Relaxed structures from a DFT study of Si on C's site at the C core of the Lomer edge dislocation in SiC (F-43m)

They can include metastable forms and reference structures, such as a clean host or a free molecule. Learned potentials proposed many of the starting structures, and made any amorphous part.

The defect in the dipole's cell (C279Si281, charge +2), relaxed in r2SCAN:
560
Lattice="15.3561 -15.482 -1.5404 15.3562 15.482 1.5401 0 0 12.3218" pbc="T T T"
Si 15.328 -13.82 0.001
C 13.924 -12.653 0
C 16.972 -12.726 0
Si 15.754 -9.394 0
Si 18.829 -9.445 0
Si 12.751 -9.301 0.002
Si 9.733 -9.188 0.002
C 20.432 -8.356 0
C 14.285 -8.257 0.001
C 17.316 -8.304 0
C 8.186 -8.193 0.001
C 11.276 -8.202 0.001
Si 6.648 -5.158 0
Si 9.726 -5.157 0
Si 12.735 -5.067 0
Si 15.729 -4.987 0
Si 18.813 -4.954 0
Si 21.959 -4.892 0
Si 25.132 -4.901 0
C 8.187 -4.177 0
C 5.177 -4.058 0
C 11.196 -4.058 0
C 14.163 -3.905 0
C 17.212 -3.86 0
C 20.334 -3.795 0
C 26.769 -3.819 0
C 23.548 -3.706 0
Si 7.037 -1.04 0
Si 9.334 -1.04 0
Si 4.184 -0.677 0
Si 12.186 -0.677 0
Si 1.145 -0.586 0
Si 15.223 -0.583 0
Si 25.776 -0.609 0.003
Si 18.285 -0.52 0
Si 28.787 -0.528 0
Si 21.372 -0.391 0.001
C 15.066 -14.907 1.54
Si 14.087 -11.559 1.542
Si 17.129 -11.632 1.541
C 18.76 -10.562 1.541
C 15.669 -10.488 1.541
C 12.701 -10.352 1.55
Si 8.186 -7.173 1.541
Si 11.276 -7.176 1.541
Si 14.292 -7.188 1.541
Si 17.325 -7.193 1.541
Si 20.432 -7.21 1.541
Si 23.543 -7.218 1.541
C 6.638 -6.175 1.541
C 9.734 -6.175 1.541
C 12.78 -6.115 1.541
C 15.79 -6.079 1.541
C 18.866 -6.077 1.541
C 21.987 -6.04 1.541
Si 8.186 -3.172 1.54
Si 5.251 -3.015 1.541
Si 11.122 -3.014 1.54
Si 14.034 -2.82 1.541
Si 17.083 -2.762 1.542
Si 20.233 -2.68 1.544
Si 23.546 -2.57 1.54
C 6.771 -2.048 1.541
C 9.602 -2.048 1.541
C 3.931 -1.758 1.54
C 12.442 -1.758 1.54
C 15.457 -1.669 1.54
C 18.542 -1.612 1.54
C 28.545 -1.622 1.543
C 21.741 -1.475 1.537
Si 6.237 1.434 1.541
Si 10.135 1.433 1.541
Si 3.054 1.597 1.541
Si 13.317 1.597 1.541
Si 16.398 1.663 1.541
Si 19.404 1.762 1.542
Si 27.671 1.756 1.546
C 8.185 2.405 1.541
C 4.78 2.653 1.54
C 11.591 2.653 1.541
C 14.754 2.756 1.541
C 17.8 2.833 1.542
C 20.672 3.064 1.55
Si 6.621 5.94 1.54
Si 9.752 5.938 1.541
Si 12.902 6.032 1.541
Si 15.98 6.082 1.541
Si 18.984 6.17 1.542
Si 21.993 6.291 1.542
C 8.187 7.106 1.54
C 11.299 7.122 1.54
C 14.418 7.17 1.541
C 17.45 7.218 1.541
C 20.454 7.279 1.541
Si 18.996 10.412 1.541
Si 12.929 10.508 1.54
Si 16.006 10.487 1.54
C 14.523 11.614 1.54
C 17.568 11.575 1.54
Si 26.883 -2.737 1.569
C 25.384 -1.572 1.588
Si 22.215 2.131 1.562
C 26.443 3.099 1.562
C 23.52 3.36 1.551
Si 24.886 2.249 1.699
Si 15.32 -13.821 3.081
C 13.916 -12.653 3.08
C 16.967 -12.726 3.081
Si 15.753 -9.394 3.082
Si 18.829 -9.445 3.081
Si 12.752 -9.298 3.087
Si 9.732 -9.185 3.085
C 20.431 -8.356 3.081
C 14.286 -8.255 3.084
C 17.315 -8.304 3.081
C 8.185 -8.189 3.083
C 11.276 -8.2 3.083
Si 6.647 -5.156 3.081
Si 9.726 -5.155 3.081
Si 12.735 -5.066 3.081
Si 15.731 -4.986 3.081
Si 18.814 -4.954 3.082
Si 21.96 -4.891 3.082
Si 25.128 -4.901 3.085
C 8.186 -4.176 3.081
C 5.177 -4.058 3.081
C 11.197 -4.057 3.081
C 14.164 -3.904 3.081
C 17.213 -3.86 3.082
C 20.335 -3.795 3.083
C 26.769 -3.83 3.101
C 23.543 -3.702 3.083
Si 7.037 -1.039 3.081
Si 9.336 -1.039 3.081
Si 4.179 -0.677 3.081
Si 12.194 -0.677 3.081
Si 1.13 -0.585 3.081
Si 15.244 -0.583 3.08
Si 18.343 -0.517 3.08
Si 28.743 -0.522 3.081
Si 21.523 -0.375 3.079
Si 25.571 -0.395 3.081
C 5.895 0.376 3.081
C 10.476 0.376 3.08
C 2.797 0.514 3.081
C 13.574 0.514 3.08
C 16.662 0.577 3.08
C 19.759 0.675 3.079
C 27.32 0.671 3.079
C 24.313 1.022 3.08
C 22.745 1.051 3.08
Si 8.186 3.572 3.081
Si 4.908 3.758 3.081
Si 11.464 3.757 3.081
Si 14.602 3.848 3.082
Si 17.646 3.92 3.083
Si 20.588 4.12 3.088
Si 26.512 4.15 3.105
Si 23.53 4.336 3.099
C 6.595 4.78 3.081
C 9.777 4.778 3.081
C 12.969 4.917 3.081
C 16.063 4.99 3.082
C 19.041 5.115 3.085
C 21.997 5.286 3.088
C 25.078 5.28 3.085
Si 11.3 8.265 3.082
Si 14.411 8.278 3.082
Si 17.442 8.286 3.082
Si 20.454 8.303 3.082
C 9.746 9.437 3.082
C 12.871 9.392 3.083
C 15.944 9.396 3.082
C 18.95 9.366 3.081
Si 14.654 12.712 3.083
Si 17.697 12.659 3.081
C 16.273 13.81 3.081
C 15.064 -14.907 4.621
Si 14.082 -11.561 4.621
Si 17.126 -11.633 4.621
C 18.759 -10.563 4.621
C 15.665 -10.49 4.621
C 12.685 -10.366 4.621
Si 8.186 -7.17 4.621
Si 11.276 -7.173 4.621
Si 14.295 -7.184 4.621
Si 17.326 -7.192 4.621
Si 20.433 -7.209 4.621
Si 23.542 -7.218 4.622
C 6.638 -6.172 4.621
C 9.735 -6.172 4.621
C 12.781 -6.113 4.621
C 15.792 -6.077 4.621
C 18.867 -6.076 4.622
C 21.987 -6.04 4.622
Si 8.186 -3.172 4.621
Si 5.25 -3.014 4.621
Si 11.123 -3.014 4.621
Si 14.039 -2.819 4.621
Si 17.092 -2.758 4.621
Si 20.246 -2.673 4.621
Si 26.846 -2.687 4.624
Si 23.54 -2.55 4.621
C 6.77 -2.048 4.621
C 9.602 -2.048 4.621
C 3.928 -1.758 4.621
C 12.445 -1.758 4.621
C 15.464 -1.669 4.621
C 18.558 -1.61 4.62
C 28.529 -1.615 4.621
C 21.769 -1.48 4.619
C 25.324 -1.488 4.622
Si 6.234 1.433 4.621
Si 10.139 1.433 4.621
Si 3.05 1.596 4.621
Si 13.325 1.596 4.621
Si 16.412 1.661 4.621
Si 19.43 1.757 4.621
Si 27.661 1.757 4.623
Si 22.247 2.109 4.625
Si 24.843 2.124 4.644
C 8.185 2.405 4.621
C 4.777 2.653 4.621
C 11.595 2.652 4.621
C 14.763 2.754 4.621
C 17.816 2.828 4.621
C 20.698 3.051 4.621
C 26.396 3.055 4.621
C 23.544 3.333 4.62
Si 6.621 5.939 4.621
Si 9.752 5.937 4.621
Si 12.903 6.032 4.622
Si 15.981 6.081 4.622
Si 18.985 6.171 4.624
Si 21.993 6.296 4.627
C 8.187 7.106 4.621
C 11.299 7.121 4.622
C 14.418 7.17 4.622
C 17.45 7.219 4.623
C 20.453 7.283 4.624
Si 18.995 10.413 4.621
Si 12.928 10.505 4.631
Si 16.004 10.488 4.622
C 14.521 11.614 4.623
C 17.566 11.576 4.621
Si 15.32 -13.821 6.161
C 13.916 -12.653 6.162
C 16.967 -12.726 6.161
Si 15.753 -9.394 6.16
Si 18.829 -9.445 6.161
Si 12.752 -9.298 6.155
Si 9.732 -9.185 6.157
C 20.431 -8.356 6.161
C 14.286 -8.255 6.158
C 17.315 -8.305 6.161
C 8.185 -8.189 6.16
C 11.275 -8.2 6.16
Si 6.647 -5.156 6.162
Si 9.726 -5.155 6.162
Si 12.736 -5.065 6.161
Si 15.733 -4.984 6.161
Si 18.817 -4.951 6.161
Si 21.962 -4.888 6.161
Si 25.123 -4.892 6.161
C 8.186 -4.176 6.162
C 5.176 -4.057 6.162
C 11.197 -4.057 6.162
C 14.166 -3.903 6.161
C 17.216 -3.857 6.161
C 20.339 -3.792 6.161
C 26.751 -3.802 6.161
C 23.544 -3.696 6.161
Si 7.037 -1.038 6.161
Si 9.336 -1.039 6.161
Si 4.177 -0.677 6.161
Si 12.196 -0.677 6.161
Si 1.127 -0.584 6.161
Si 15.247 -0.583 6.161
Si 18.35 -0.517 6.161
Si 28.739 -0.52 6.161
Si 21.535 -0.376 6.161
Si 25.554 -0.385 6.162
C 5.894 0.376 6.161
C 10.478 0.376 6.161
C 2.796 0.514 6.161
C 13.577 0.514 6.161
C 16.666 0.575 6.161
C 19.766 0.673 6.161
C 27.321 0.672 6.161
C 24.331 1.037 6.161
C 22.746 1.051 6.161
Si 8.186 3.572 6.161
Si 4.907 3.758 6.161
Si 11.466 3.756 6.161
Si 14.606 3.846 6.161
Si 17.653 3.917 6.161
Si 20.601 4.112 6.161
Si 26.49 4.122 6.161
Si 23.542 4.313 6.161
C 6.595 4.779 6.161
C 9.777 4.777 6.161
C 12.971 4.915 6.161
C 16.068 4.987 6.161
C 19.05 5.11 6.161
C 22.01 5.276 6.161
C 25.077 5.277 6.161
Si 11.299 8.265 6.163
Si 14.411 8.277 6.164
Si 17.441 8.288 6.162
Si 20.452 8.307 6.162
C 9.743 9.437 6.164
C 12.871 9.39 6.167
C 15.942 9.397 6.162
C 18.948 9.368 6.162
Si 14.641 12.718 6.161
Si 17.692 12.661 6.161
C 16.265 13.811 6.161
C 15.066 -14.907 7.702
Si 14.087 -11.559 7.7
Si 17.129 -11.632 7.701
C 18.76 -10.562 7.701
C 15.669 -10.488 7.701
C 12.701 -10.352 7.692
Si 8.186 -7.173 7.701
Si 11.276 -7.176 7.701
Si 14.293 -7.188 7.7
Si 17.326 -7.193 7.7
Si 20.433 -7.209 7.701
Si 23.542 -7.218 7.7
C 6.638 -6.175 7.702
C 9.735 -6.175 7.701
C 12.781 -6.115 7.701
C 15.791 -6.079 7.7
C 18.867 -6.077 7.7
C 21.987 -6.04 7.7
Si 8.186 -3.172 7.702
Si 5.25 -3.014 7.702
Si 11.123 -3.014 7.702
Si 14.039 -2.819 7.701
Si 17.092 -2.758 7.701
Si 20.246 -2.673 7.701
Si 26.846 -2.686 7.699
Si 23.54 -2.55 7.702
C 6.77 -2.048 7.702
C 9.602 -2.048 7.702
C 3.928 -1.758 7.702
C 12.445 -1.758 7.702
C 15.464 -1.669 7.701
C 18.558 -1.61 7.702
C 28.529 -1.615 7.702
C 21.769 -1.48 7.703
C 25.323 -1.488 7.701
Si 6.234 1.433 7.701
Si 10.139 1.433 7.701
Si 3.05 1.596 7.701
Si 13.325 1.596 7.701
Si 16.412 1.661 7.701
Si 19.43 1.757 7.701
Si 27.661 1.757 7.7
Si 22.247 2.109 7.697
Si 24.843 2.124 7.68
C 8.185 2.405 7.701
C 4.777 2.653 7.701
C 11.595 2.652 7.701
C 14.763 2.754 7.701
C 17.816 2.828 7.702
C 20.698 3.051 7.701
C 26.396 3.055 7.701
C 23.544 3.333 7.702
Si 6.621 5.939 7.701
Si 9.751 5.937 7.701
Si 12.903 6.031 7.701
Si 15.982 6.08 7.701
Si 18.985 6.171 7.699
Si 21.992 6.296 7.696
C 8.186 7.104 7.701
C 11.299 7.12 7.701
C 14.42 7.166 7.701
C 17.45 7.218 7.7
C 20.453 7.282 7.699
Si 18.994 10.414 7.702
Si 12.918 10.519 7.701
Si 16.001 10.49 7.701
C 14.515 11.618 7.701
C 17.564 11.577 7.702
Si 15.328 -13.82 9.241
C 13.923 -12.653 9.242
C 16.972 -12.726 9.241
Si 15.754 -9.394 9.241
Si 18.829 -9.445 9.241
Si 12.752 -9.301 9.24
Si 9.733 -9.188 9.24
C 20.432 -8.356 9.241
C 14.285 -8.257 9.241
C 17.316 -8.304 9.241
C 8.186 -8.193 9.241
C 11.276 -8.202 9.241
Si 6.648 -5.157 9.242
Si 9.726 -5.157 9.242
Si 12.735 -5.067 9.241
Si 15.73 -4.987 9.24
Si 18.814 -4.954 9.24
Si 21.96 -4.891 9.24
Si 25.128 -4.901 9.238
C 8.186 -4.177 9.242
C 5.177 -4.058 9.242
C 11.197 -4.058 9.241
C 14.164 -3.905 9.241
C 17.213 -3.86 9.24
C 20.335 -3.795 9.24
C 26.769 -3.83 9.222
C 23.543 -3.702 9.239
Si 7.037 -1.039 9.242
Si 9.336 -1.039 9.242
Si 4.179 -0.677 9.242
Si 12.194 -0.677 9.242
Si 1.13 -0.585 9.241
Si 15.244 -0.583 9.242
Si 18.343 -0.517 9.242
Si 28.743 -0.522 9.241
Si 21.523 -0.375 9.244
Si 25.57 -0.394 9.242
C 5.895 0.376 9.242
C 10.477 0.376 9.242
C 2.797 0.514 9.242
C 13.574 0.514 9.242
C 16.662 0.577 9.242
C 19.759 0.675 9.244
C 27.32 0.671 9.243
C 24.313 1.021 9.242
C 22.745 1.051 9.243
Si 8.185 3.572 9.241
Si 4.908 3.758 9.241
Si 11.464 3.756 9.241
Si 14.602 3.847 9.241
Si 17.646 3.92 9.24
Si 20.588 4.12 9.235
Si 26.512 4.15 9.218
Si 23.53 4.336 9.223
C 6.595 4.779 9.241
C 9.776 4.778 9.241
C 12.969 4.916 9.241
C 16.063 4.989 9.241
C 19.041 5.115 9.238
C 21.997 5.286 9.234
C 25.078 5.28 9.238
Si 11.299 8.265 9.24
Si 14.411 8.277 9.238
Si 17.442 8.287 9.24
Si 20.453 8.303 9.241
C 9.743 9.437 9.239
C 12.871 9.39 9.236
C 15.943 9.396 9.24
C 18.95 9.366 9.241
Si 14.641 12.718 9.241
Si 17.692 12.661 9.242
C 16.265 13.811 9.242
Si 24.886 2.25 10.624
C 25.383 -1.571 10.736
C 15.086 -14.907 10.782
Si 14.087 -11.559 10.782
Si 17.13 -11.632 10.782
C 18.761 -10.562 10.782
C 15.669 -10.488 10.782
C 12.694 -10.359 10.782
Si 8.186 -7.175 10.782
Si 11.276 -7.177 10.782
Si 14.293 -7.188 10.782
Si 17.325 -7.193 10.781
Si 20.433 -7.21 10.781
Si 23.543 -7.218 10.781
C 6.639 -6.176 10.782
C 9.734 -6.176 10.782
C 12.78 -6.115 10.782
C 15.79 -6.079 10.781
C 18.866 -6.077 10.781
C 21.987 -6.04 10.781
Si 8.186 -3.173 10.782
Si 5.251 -3.015 10.782
Si 11.122 -3.015 10.782
Si 14.034 -2.821 10.781
Si 17.083 -2.763 10.78
Si 20.233 -2.68 10.778
Si 26.883 -2.737 10.754
Si 23.547 -2.57 10.783
C 6.771 -2.049 10.782
C 9.602 -2.049 10.782
C 3.931 -1.758 10.782
C 12.442 -1.758 10.782
C 15.457 -1.67 10.782
C 18.542 -1.612 10.782
C 28.545 -1.623 10.78
C 21.741 -1.475 10.786
Si 6.236 1.434 10.782
Si 10.135 1.433 10.782
Si 3.054 1.597 10.781
Si 13.317 1.597 10.781
Si 16.398 1.663 10.781
Si 19.404 1.762 10.781
Si 27.671 1.756 10.777
Si 22.215 2.131 10.761
C 8.184 2.405 10.782
C 4.779 2.653 10.782
C 11.591 2.653 10.782
C 14.755 2.756 10.781
C 17.8 2.832 10.781
C 20.673 3.064 10.773
C 26.443 3.099 10.76
C 23.519 3.361 10.771
Si 6.621 5.94 10.781
Si 9.751 5.937 10.781
Si 12.902 6.032 10.781
Si 15.98 6.082 10.781
Si 18.984 6.17 10.781
Si 21.993 6.291 10.781
C 8.186 7.106 10.781
C 11.299 7.121 10.781
C 14.418 7.17 10.78
C 17.449 7.218 10.781
C 20.454 7.279 10.782
Si 18.996 10.412 10.781
Si 12.928 10.505 10.772
Si 16.005 10.487 10.78
C 14.521 11.614 10.779
C 17.567 11.575 10.781
C 5.898 0.376 12.322
C 10.472 0.376 12.322
C 2.804 0.514 12.322
C 13.563 0.515 12.322
C 16.63 0.578 12.322
C 19.669 0.67 12.322
C 27.372 0.662 12.322
Si 24.218 0.871 12.32
C 22.446 1.08 12.322
Si 8.185 3.572 12.322
Si 4.909 3.758 12.322
Si 11.463 3.757 12.322
Si 14.6 3.848 12.322
Si 17.643 3.921 12.322
Si 20.59 4.118 12.322
Si 26.5 4.14 12.322
Si 23.54 4.327 12.322
C 6.595 4.78 12.322
C 9.776 4.778 12.322
C 12.968 4.917 12.322
C 16.061 4.991 12.322
C 19.042 5.114 12.322
C 22.003 5.278 12.322
C 25.079 5.279 12.322
Si 11.3 8.265 12.321
Si 14.411 8.278 12.321
Si 17.442 8.286 12.322
Si 20.454 8.303 12.322
C 9.746 9.437 12.321
C 12.871 9.392 12.319
C 15.944 9.396 12.321
C 18.95 9.365 12.322
Si 14.654 12.711 12.32
Si 17.697 12.659 12.321
C 16.273 13.81 12.322
